First-principles data

DFT (r2SCAN) predicts that the (010) surface of η2-AlCu [C2/m] (6.0 Å film) (remark: doubtful) has an electronic DOS in a window of about ±0.2 eV centered on the Fermi energy of 0.329 states/eV per atom.
DFT-LDA predicts that a sheet of In3 S2 Sb3 Se4 Te3 (remark: doubtful: it includes the strain energy of another functional's geometry) has an enthalpy of mixing from the two-dimensional end members InSbSe$_2$Te and InSbS$_2$Te of the same structure type of 2.643 meV/atom.
SevenNet-l3i5 (machine-learned potential) gives Sn2SiGe3 [Cm] a ΔH$_f$ of 0.05 eV/atom.
MACE-MPA-0 (machine-learned potential) predicts that ZrV3 [Fm-3m] has a highest Γ-point phonon frequency of the simulation cell of 174.2 cm⁻¹ and a mixing energy relative to V and Zr in the Im$\bar{3}$m structure of 190.7 meV/atom.
DFT (r2SCAN) gives Nb1 O8 Ta1 W2 [Cmm2, #35] an a-axis length of 6.970 Å, a b-axis lattice constant of 6.984 Å, a c-axis lattice parameter of 5.689 Å, a ρ of 9.227 g/cm^3, a mean nearest-neighbour (NN) spacing of 1.996 Å and an average nearest-neighbor distance around O (CN = 3) of 2.043 Å.
PBE+D3(BJ) predicts that a sheet of Hf1 Pt1 S4 [P2/m, #10] (thickness of 3 layers) has a computed bandgap of 0.85 eV.
RPBE gives rhodium monosilicide(001) surface [P2$_1$/c, #14] (7.7-Å-thick slab) a computed bandgap of 0.00 eV.
DFT-LDA predicts that a sheet of orthorhombic SiP2 [Pbam] (2 layers) has an ionisation energy of 5.70 eV.
DFT (PBE) predicts that the (110) surface of TiMg [Pm-3m] (7.1 Å film) has an electronic DOS in a window of about ±0.2 eV centered on the Fermi energy of 1.707 states/eV per atom.
DFT (PBE) gives L21 LuCu$_2$In an electronic DOS in a window of about ±0.2 eV centered on the Fermi energy of 0.355 states/eV per atom and a ⟨v$_F$⟩ of 7.221 10⁵ m/s.
HSE06@PBE predicts that Ge2 Si3 [Cm, #8] (remark: doubtful: the k-points may have missed a band edge, or a crossing of bands) has a computed largest energy gap near the Fermi level of 1.139 eV and a computed occupied-unoccupied gap of 1.139 eV.
PET-OMAD-S (machine-learned potential) predicts that Li1 Pt1 Sc2(110) surface [Fm$\bar{3}$m, #225] (4.6-Å-thick slab) has a surface formation energy of 1.18 J/m².
PBE+D3(BJ) gives a sheet of palladium diarsenide [I4/mmm, #139] (layer number N = 1) a workfunction of 4.38 eV.
PW91 predicts that the (11-20) surface of GaAlP2 [R3m] (11.6 Å film) has an E$_{vac}$ − E$_{CBM}$ of 4.41 eV.
DFT-LDA predicts that Pb5 S3 Se1 Te1(11$\bar{2}$0) surface [R3m, #160] (8.6-Å-thick slab) has an E$_{vac}$ − E$_{CBM}$ of 3.85 eV.
DFT (PBE) gives O4 Ru1 V1 [P2$_1$/c, #14] an electronic DOS in a window of about ±0.4 eV centered on the Fermi energy of 0.808 states/eV per atom.